First-principles data

Crystal, Space group, Case, Theory, Result
rock-salt chromium monocarbide, -, (001) plane strained biaxially by -2%, AM05, "density of states within about 0.2 eV of the Fermi level 0.981 states/eV per atom; mean Fermi velocity 3.353 10⁵ m/s; energy relative to the unstrained cell 14.32 meV/atom; mean in-plane stress, positive in tension -16.95 GPa"
Pd2Si, P-62m, -2% biaxial strain in the (10-10) plane, DFT (r2SCAN), "density of states within about 0.2 eV of the Fermi level 0.195 states/eV per atom; energy relative to the unstrained cell 6.360 meV/atom; mean in-plane stress, positive in tension -3.996 GPa"